Computed values

[one-shot HSE06 on r2SCAN+rVV10 orbitals and geometries] m-HfO2 (-111) slab in vacuum (P21/c, 5 cation layers), O → 2 Cl substitution, 1 per 44 Å² on each side (remark: not checked against measurements; the k-mesh can miss a band edge): electron affinity (EA) based on the bulk conduction band edge, averaged over the top and bottom surfaces = 3.03 eV
[one-shot HSE06 on r2SCAN+rVV10 orbitals and geometries] free-standing (100)-oriented anatase TiO2 film (I41/amd, 8 cation layers thick), -2% in-plane biaxial strain, unpassivated (remark: not checked against measurements; one-shot gaps come out too wide in this compound; the k-mesh can miss a band edge): electron affinity averaged over both surfaces = 3.95 eV, computed bandgap (counting any surface states) = 4.12 eV
[HSE06 on r2SCAN+rVV10 geometries] Pca2_1 ZrO2 (001) slab in vacuum (6 cation layers), polar c axis, -3% in-plane biaxial strain, 1 OH⁻ on the P+ face and 1 H⁺ on the P− face per 25 Å² (remark: not checked against measurements; sensitive to the arrangement of H; the k-mesh can miss a band edge): electron affinity from the bulk CBM at the positive polar surface = 1.94 eV, EA (bulk band edge, negative polar face) = 2.64 eV
[HSE06 on r2SCAN+rVV10 geometries] slab model of the tetragonal Hf0.5Zr0.5O2 (001) surface (P42/nmc, free-standing, 6 cation layers), indexed on a 3.6 × 3.6 × 5.2 Å cell, Hf and Zr in alternate planes, at +3% biaxial strain, bare, held to its symmetry (remark: not checked against measurements; keeps its phase only while its symmetry is held; the k-mesh can miss a band edge): electron affinity (EA) based on the bulk conduction band edge, averaged over the top and bottom surfaces = 3.22 eV
[one-shot HSE06 on r2SCAN+rVV10 orbitals and geometries] a free-standing (0001) film of 6 cation layers cut from wurtzite (P63mc) AlN, 2×2 cell, with 3 × (OH⁻ added on the positive face and H⁺ added on the negative face) per 33 Å² cell (remark: not checked against measurements; sensitive to the arrangement of H; the k-mesh can miss a band edge): electron affinity from the bulk CBM at the positive polar surface = 0.83 eV, EA (bulk band edge, negative polar face) = -0.78 eV
[one-shot HSE06 on r2SCAN+rVV10 orbitals and geometries] free-standing (100)-cut slab of CaF₂-type CeO2 (Fm-3m) containing 7 cation planes, clean surface (remark: not checked against measurements; one-shot gaps come out too wide in this compound; the k-mesh can miss a band edge): electron affinity averaged over both surfaces = 3.64 eV, computed bandgap (counting any surface states) = 4.14 eV
[r2SCAN+rVV10] free-standing rock-salt (Fm-3m) MgO(100) slab with 8 cation layers, 2×2 surface unit cell, area 35 Å², H2O adsorbed on both sides, 4 on each (remark: not checked against measurements; sensitive to the arrangement of H; the k-mesh can miss a band edge): electron affinity (EA) based on the bulk conduction band edge, averaged over the top and bottom surfaces = -0.77 eV
[one-shot HSE06 on r2SCAN+rVV10 orbitals and geometries] free-standing θ-Al2O3(010) slab (C2/m) with 12 cation layers, indices in the a, b, c = 11.8, 2.9, 5.6 Å setting, adsorbate-free (remark: not checked against measurements; the k-mesh can miss a band edge): bulk-based electron affinity of the surface with the higher vacuum level = 1.94 eV, EA (bulk band edge, lower-vacuum-level surface) = 1.80 eV